Calculated properties

Task: estimate the r2SCAN result for the neutral V_S defect in demicheleite-(Cl) (BiSCl) (24-atom cell, chemical potentials of the pure elements) (remark: doubtful: it includes the strain energy of another functional's geometry).
Answer: ΔEf 1.55 eV